Relaxed structures from a DFT study of Al on La's site next to a vacancy of O in La2O3 (P-3m1); on the O site with 6 La at 2.73 Å and the O site with 4 La at 2.37 to 2.45 Å

They can include metastable forms, forms that only their symmetry keeps from distorting, and reference structures, such as a clean host or a free molecule. Many lattices were held, and may come from another functional. Learned potentials proposed many of the starting structures, and made any amorphous part.

A supercell with the defect (1 Al, 47 La and 71 O atoms, charge +2), relaxed in r2SCAN:
119
Lattice="0 13.6321 0 11.8057 -6.816 0 0 -6.816 -12.254" pbc="T T T"
O 11.786 -6.791 -12.218
O 9.747 -3.465 -12.177
O 7.895 -0.026 -12.248
O 1.935 -3.026 -12.106
O 11.441 -0.223 -12.105
O 5.622 -5.822 -11.216
La 3.774 -4.394 -10.93
La 11.776 -11.37 -10.78
La 6.051 -8.064 -10.825
La 7.837 -4.569 -10.836
La 11.719 -4.545 -10.76
La 5.895 -1.115 -10.789
La 3.94 2.318 -10.812
La 1.76 5.664 -10.843
La 9.888 -7.93 -10.741
La 9.758 -1.169 -10.705
La 1.93 -1.088 -10.728
La 7.904 2.224 -10.738
O 3.908 4.692 -10.346
O 1.963 -5.707 -10.236
O 7.96 -9.148 -10.071
O 9.774 -5.671 -10.059
O 7.775 -2.36 -10.078
O 3.938 -2.232 -10.092
O 1.96 1.243 -10.126
O 5.904 1.172 -10.128
O 11.793 -9.117 -10.019
O 11.749 -2.311 -10.027
O 9.826 1.144 -10.003
O 4.02 -4.621 -8.459
O 5.95 -7.845 -8.428
O 7.671 -4.657 -8.434
O 3.952 2.371 -8.394
O 1.925 5.663 -8.355
O 0.041 -4.594 -8.286
O 11.751 -4.561 -8.278
O 5.901 -1.107 -8.327
O 9.846 -7.94 -8.233
O 9.767 -1.157 -8.205
O 1.978 -1.105 -8.212
O 7.882 2.283 -8.23
La 3.953 4.634 -7.781
La 11.799 -9.123 -7.665
La 9.744 -5.656 -7.65
La 3.982 -2.325 -7.721
La 7.792 -2.34 -7.653
La 5.9 1.145 -7.682
La 1.967 1.213 -7.743
La 2.016 7.925 -7.721
La 11.767 -2.283 -7.625
La 9.853 1.121 -7.61
La 7.877 4.563 -7.634
La 5.86 -5.683 -7.413
O 9.682 -3.489 -6.157
O 2.083 -3.422 -6.151
O 5.827 -3.403 -6.187
O 5.81 3.495 -6.169
O 3.921 6.764 -6.195
O 7.865 -6.767 -6.112
O 3.997 0.073 -6.131
O 1.998 3.318 -6.131
O 9.935 3.434 -6.062
O 0.024 6.729 -6.082
O 0.072 0.037 -6.042
O 7.733 0.031 -6.028
La 2.024 -1.129 -4.923
La 3.951 2.311 -4.8
La 9.895 -7.97 -4.614
La 3.905 -4.486 -4.581
La 9.847 -1.185 -4.611
La 5.891 -1.036 -4.566
La 0.097 2.153 -4.632
La 7.885 2.249 -4.603
La 1.934 5.667 -4.627
La 5.881 5.652 -4.587
La 0.012 9.104 -4.592
La 7.932 -4.554 -4.543
O 9.848 1.101 -3.987
O 0.007 4.39 -3.98
O 7.874 4.539 -4.003
O 1.974 7.956 -3.962
O 5.885 7.984 -4.01
O 9.938 -5.667 -3.895
O 0.194 -2.187 -3.912
O 3.864 -2.191 -3.878
O 7.805 -2.248 -3.912
O 2.126 1.023 -3.9
O 5.829 1.245 -3.899
O 3.91 4.456 -3.884
O 9.921 -1.215 -2.222
O 11.787 2.322 -2.178
O 9.862 5.631 -2.234
O 1.918 5.702 -2.225
O 5.886 5.725 -2.221
O 3.925 9.135 -2.155
O 7.928 -4.576 -2.137
Al 2.058 1.106 -2.094
O 7.875 2.257 -2.149
O 5.841 -1.045 -1.98
O 0.466 1.979 -2.024
O 3.556 2 -1.652
La 9.95 -5.747 -1.468
La 3.9 -2.284 -1.512
La 7.917 -2.268 -1.51
O 2.128 -0.595 -1.519
La 9.861 1.073 -1.526
La 5.883 1.257 -1.462
La 0.087 4.409 -1.519
La 3.884 4.573 -1.491
La 7.857 4.563 -1.533
La 1.936 7.957 -1.51
La 5.919 7.963 -1.534
La 0.058 11.452 -1.511
O 5.86 3.629 -0.163
O 9.993 -3.521 -0.068
O 3.911 6.837 -0.06
O 1.899 10.288 -0.099
O 5.937 -3.395 -0.009
O 8.132 -0.147 -0.026
